Pd₃Ag₅ (space group Cmmm)
functional: r²SCAN
modulus of rigidity (G): 38 GPa
Young's modulus of elasticity: 103 GPa

SrBe2As2 (space group I4/mmm)
functional: r²SCAN+rVV10
modulus of rigidity (G): 35 GPa
Young's modulus of elasticity: 91 GPa

Ag₂WS₄ (space group I-42m)
functional: r²SCAN+rVV10
modulus of rigidity (G): 15 GPa
Young's modulus of elasticity: 38 GPa

Mn₄Fe₃Al (space group R-3m)
functional: r²SCAN
modulus of rigidity (G): 43 GPa
Young's modulus of elasticity: 108 GPa

ZnHfO3 (space group R-3c)
functional: r²SCAN
modulus of rigidity (G): 90 GPa
Young's modulus of elasticity: 234 GPa

YSb₃Se₆ (space group P2₁/m)
functional: r²SCAN+rVV10
modulus of rigidity (G): 14 GPa
Young's modulus of elasticity: 36 GPa

YFe₃ (space group P6₃/mmc)
functional: r²SCAN
modulus of rigidity (G): 55 GPa
Young's modulus of elasticity: 141 GPa

Sc₃SnB (space group Pm-3m)
functional: GGA-PBEsol
modulus of rigidity (G): 73 GPa
Young's modulus of elasticity: 172 GPa

kesterite Cu₂BeSnS₄
functional: r²SCAN+rVV10
modulus of rigidity (G): 37 GPa
Young's modulus of elasticity: 98 GPa

Sc₃S₂ (space group R-3m)
functional: GGA-PBEsol
modulus of rigidity (G): 48 GPa
Young's modulus of elasticity: 123 GPa

CaNi (space group Cmcm)
functional: r²SCAN
modulus of rigidity (G): 23 GPa
Young's modulus of elasticity: 59 GPa

ReTe₂ (space group P-1)
functional: r²SCAN+rVV10
modulus of rigidity (G): 26 GPa
Young's modulus of elasticity: 65 GPa